{"formula": "a-InGaZnO4", "case": "O atom (bonded to 1 In, 1 Ga and 1 Zn; 3.41 Å from the defect) at interstitial H (charge -1; as H on metal; nearest metals Ga at 1.6 Å, Zn at 2.9 Å, Ga at 3.2 Å, In at 3.2 Å and Ga at 3.3 Å)", "xc": "LAK on r2SCAN geometries", "remark": "such values missed their lab check; a learned potential made the glass; usually not the lowest form at this charge", "C_Q (e²qQ/h) of ¹⁷O [MHz]": 4.79}
{"formula": "a-InGaZnO (In:Ga:Zn = 1:2:1)", "case": "O atom (bonded to 1 In and 2 Ga; 2.49 Å from the defect) at an O vacancy holding one H (charge -1; as H on metal; the missing O was bonded to 1 In, 2 Ga and 1 Zn; nearest metals Ga at 1.8 Å, In at 2.0 Å, In at 2.2 Å, Zn at 2.5 Å and In at 3.2 Å)", "xc": "DFT (r2SCAN)", "remark": "such values missed their lab check; a learned potential made the glass; the structure isn't a minimum in HSE06; metals trap two of the electrons, and in HSE06 such forms are almost never as stable as charge +1", "C_Q (e²qQ/h) of ¹⁷O [MHz]": 5.15, "EFG asymmetry parameter η": 0.54}
{"formula": "ZnO (wurtzite), Be content 25% of cation sites", "case": "(0001) epitaxial film, +1% biaxial strain, alloy modeled by one Zn36Be12O48 SQS", "xc": "r2SCAN+rVV10", "mean Z*_⊥(Zn), perpendicular to c [e]": 2.05, "average Born effective charge of Zn along the c axis [e]": 2.11, "mean Z*_⊥(Be), perpendicular to c [e]": 1.95, "average Born effective charge of Be along the c axis [e]": 1.95, "mean Z*_⊥(O), perpendicular to c [e]": -2.02, "average Born effective charge of O along the c axis [e]": -2.07}
{"formula": "atomic Cu adsorbed on Al-terminated θ-CuAl2(001) precovered with 10.9 Al per nm²", "case": "1.46 nm² surface supercell", "xc": "rev-vdW-DF2", "net adsorbate charge (Bader partitioning of the electron density) [e]": -1.47, "work-function difference between the surface with and without the adsorbate [eV]": -0.04, "wavenumber of the stiffest harmonic adsorbate mode [cm⁻¹]": 167}
{"formula": "Ir(111) with one fcc-bound O atom per four top-layer Ir atoms (2×2 periodicity)", "case": "Cl atom (bonded to 2 Ir of the surface) of reacted Cl2 (split into 2 × Cl (on Ir)), areal coverage of 0.98 per square nanometer", "xc": "PBEsol ΔSCF on r2SCAN+rVV10 geometries", "remark": "not checked against measurements; other products may be lower", "Cl 2p3/2 BE shift vs. Cl bound to Cl in Cl2(g), with the adsorbate-free surface's work function added [eV]": -4.05}
{"formula": "the gas-phase dissociative ionization e⁻ + WF2Cl4 → WFCl4⁺ + F + 2 e⁻", "xc": "ωB97M-V//ωB97X-D3(BJ)", "remark": "not checked against measurements", "thermodynamic threshold (T = 0 K) [eV]": 12.59}
{"formula": "SiF2 on clean NiAl(110)", "case": "adsorbed as the whole molecule, 1.08 per square nanometre", "xc": "vdW-DF2", "closest bonding distance of adsorbate Si to surface Ni [angstrom]": 2.29}
{"formula": "pristine Si(001)(2×1)", "case": "band of the bend of SiH bonded to three Si (2 modes per cell) at the reacting site after the step PH3(g) → PH2* + H* (at the two atoms of one dimer (bare Si and bare Si)), 2.4 nm² supercell", "xc": "r2SCAN+rVV10", "remark": "not checked against measurements; this method's intensities are noisy on Si and Ge, and weak ones by twofold or more; the product may have lower forms", "IR band intensity per simulation cell (electric field along the surface normal) [km/mol]": 0.1}
{"formula": "*SiH2Cl2 → *SiHCl2 + *H on the Ni/Si-terminated NiSi(111) facet", "xc": "rev-vdW-DF2", "remark": "not checked against measurements", "energy change of the surface reaction, each species adsorbed on its own [eV]": -1.27}
{"formula": "bixbyite In2O3", "sg": "Ia-3", "case": "Ti on In's site next to interstitial O, charge 0, spin 1/2, on the In site with 6 O at a mean 2.19 Å, about C1 symmetry, nucleus: O with 1 Ti at 2.10 Å, 3 In at 2.12 to 2.23 Å and 1 O at 2.40 Å, 2.4 Å from the atom with the most spin", "xc": "hybrid DFT (HSE06)", "remark": "this charge is never the stable one", "isotropic ¹⁷O hyperfine constant A_iso [MHz]": -10.3, "anisotropic ¹⁷O hyperfine coupling constant b (A∥ = a + 2b) [MHz]": -5.57, "site spin magnetisation (Voronoi-cell integration) [electrons]": 0.030, "spin-up minus spin-down s occupation in the atom's PAW sphere [electrons]": 0.001, "p-orbital spin population in the atom's PAW sphere [electrons]": 0.028}
{"formula": "the fourth transition state in the aqueous cleavage of the Ti-O bond of Ti(OH)3-OTi(OH)3 (a cluster model of TiO2) by H3PO4", "case": "3 further explicit waters, etchant at 1 mol/L, a path on which the metal first binds the new group; at this point: Ti-O breaks", "xc": "B3LYP-D4/C-PCM", "distance between the central Ti and the leaving O [angstrom]": 3.115, "magnitude of the unstable-mode frequency [cm⁻¹]": 52}
{"formula": "perovskite SrTiO3 with 4 Sr replaced by Ba in a supercell of 8 formula units", "case": "one quasi-random cell, (110) film at +2% biaxial strain, space group Cc", "xc": "DD-PBE0 on r2SCAN+rVV10 geometries", "remark": "not checked against measurements; for one orientation of the dopants", "computed energy gap [eV]": 3.79}
{"formula": "a-InGaZnO (In:Ga:Zn = 3:1:1)", "case": "In atom (bonded to 6 O; 2.78 Å from the defect) at interstitial H (charge -1; as a hydroxyl; nearest metals In at 2.5 Å, In at 2.6 Å, In at 2.7 Å, Zn at 2.8 Å and In at 2.8 Å)", "xc": "DFT (r2SCAN)", "remark": "not checked against measurements; a learned potential made the glass; metals trap two of the electrons, and in HSE06 such forms are almost never as stable as charge +1; includes a lasting rearrangement of the glass; without the cell's charged background, about 0.2 eV higher per unit of positive charge; with the core hole its sign may differ", "ΔE_B(In 1s, initial state) with respect to the pristine-film In average [eV]": -0.12, "initial-state chemical shift of the In 1s XPS binding energy from the same atom's defect-free value [eV]": -0.07}
{"formula": "beta-Si3N4 (0001) surface, 6.0 NH2/nm² + 6.0 NH/nm²", "case": "reaction N-H* + GaMe3 → N-GaMe2* + CH4 (first ligand exchange), surface cell area 1.50 nm²", "xc": "ωB97M-V//r2SCAN+rVV10 with a CCSD(T) cluster correction", "remark": "not checked against measurements", "binding energy before reaction (negative if bound) [eV]": -1.11, "overall reaction energy, from separated reactants to separated products [eV]": -0.99, "E_rxn with the gaseous product still adsorbed, relative to the separated reactants [eV]": -1.15, "desorption energy E_des (gaseous product) [eV]": 0.16}
{"formula": "loss of one H atom from adsorbed SiHF to the surface, forming SiF* and H*, on Si-terminated TaSi2(10-12)", "xc": "RPBE//rev-vdW-DF2", "remark": "not checked against measurements; the surface itself rearranges", "energy change of the surface reaction, each species adsorbed on its own [eV]": -0.20}
{"formula": "a (100) superlattice of rutile TiO2 and SiO2", "case": "3 and 1 cation planes in turn, stress-free, space group P2/m, the ideal rutile cell's axes", "xc": "r2SCAN+rVV10", "remark": "not checked against measurements", "a [angstrom]": 4.513, "b-axis length [angstrom]": 4.476, "c-axis lattice constant [angstrom]": 2.878, "V per formula unit [Å³]": 29.06, "maximum deviation of the cell angles from 90° [°]": 0.6}
{"formula": "association complex formed by Co(CH2CHCH2)(CO)3 and AlH3 in the gas phase before they exchange ligands to yield CoH(CO)3 and AlH2(CH2CHCH2)", "case": "multiplicity: singlet", "xc": "ωB97X-D3(BJ)", "r_Al–C (bond formed during the reaction) [angstrom]": 2.98, "Mayer bond order of the new Al–C bond made by the reaction": 0.06}
{"formula": "H-covered Si(001)-2×1, with its top three layers of Ge", "case": "reaction H* + H* → H2(g) (recombinative desorption) at neighbouring atoms of two dimers in one row (Ge-H and Ge-H), 2.36 nm² cell", "xc": "HSE06-D3(BJ)//r2SCAN+rVV10", "remark": "not checked against measurements", "reaction energy to the separated products [eV]": 1.70, "ΔE_r to the adsorbed product state, prior to desorption [eV]": 1.72, "desorption energy E_des (gaseous product) [eV]": -0.02}
{"formula": "the reaction NH* + O* → OH* + N* on Si-terminated Mo3Si(110)", "xc": "RPBE//rev-vdW-DF2", "remark": "not checked against measurements", "energy change of the surface reaction, each species adsorbed on its own [eV]": 0.46}
{"formula": "MgZn2-type Os2Zr", "case": "DFT-r2SCAN optimised crystal structure", "xc": "r2SCAN + SOC", "resistivity–mean free path product for transport along a, constant-λ approximation [×10⁻¹⁶ Ω m²]": 26.3, "(ρ₀λ)_c, constant mean free path [×10⁻¹⁶ Ω m²]": 13.4, "resistivity × mean free path (constant MFP, based on direction-averaged conductivity) [×10⁻¹⁶ Ω m²]": 19.9}
{"formula": "an O vacancy near the interface of SiO2 on Si0.75Ge0.25(001) strained to Si", "case": "0.1 Å into the amorphous SiO2 from interface 1, total charge 0, reaction: Si-Si + H2 → Si-H + H-Si", "xc": "DFT (r2SCAN)", "remark": "one path at one site in one model; only H's modes are counted; not checked against measurements", "ΔZPE of the forward barrier for H [eV]": -0.017, "zero-point energy of the transition state minus that of the reactant state, with deuterium [eV]": -0.012, "zero-point energy correction to the reverse barrier for hydrogen [eV]": -0.098, "zero-point energy correction to the reverse barrier for deuterium [eV]": -0.069, "zero-point energy of the products minus that of the reactants, with hydrogen [eV]": 0.081, "difference in zero-point energy between products and reactants, with deuterium [eV]": 0.057}
{"formula": "AlHI2 adsorbed on the Mo(110) surface", "xc": "RPBE//rev-vdW-DF2", "remark": "the same calculation in rev-vdW-DF2 missed its lab check; a bond is so stretched that an adsorbate may be little more than its pieces; some starts fell apart, so it may be short-lived", "adsorption energy ΔE_ads (exothermic negative) [eV]": -2.84, "formation energy E_f with respect to solid aluminum and gaseous HI and H2 [eV]": -4.28}
{"formula": "bare Cu(111)", "case": "reaction Ta(NMe2)5 → C10H29N5Ta* + H* (by C-H scission; Ta(NMe2)5 = pentakis(dimethylamido)tantalum) at a full inhibitor layer of acetylacetone (enol) (bound by Hacac → C5H7O2* + ½ H2; 2.7 per nm²), less one molecule per cell,, 1.48 nm² cell, gas at 10 Pa", "xc": "transition-state theory on rev-vdW-DF2//r2SCAN+rVV10", "remark": "not checked against measurements; a product has no bond to the surface, and might desorb; an unconfirmed saddle; assumes that the H is carried off; the inhibitors move aside, over an unknown barrier; with estimated vibrations", "log10(net TOF / s⁻¹) at 150 °C, without competing reactions": 1.0, "log10(net TOF / s⁻¹) at 250 °C, without competing reactions": 0.5, "log10(net TOF / s⁻¹) at 350 °C, without competing reactions": 0.1}
{"formula": "HF attack on a Ge(OH)3-OSiH3 cluster representing oxidized SiGe with Ge–O bond rupture in aqueous medium", "case": "associative pathway, 3 additional explicit waters, etchant concentration 1 mol/L", "xc": "DLPNO-CCSD(T)/CBS//B3LYP-D4 plus ωB97M-V/SMD solvation", "remark": "this method missed its lab check; in ωB97M-V/SMD it lies below a neighboring minimum, so is no barrier from that side", "Gibbs free energy of the second transition state (H transfer) relative to the separated reactants at 25 °C [kJ/mol]": 37.7}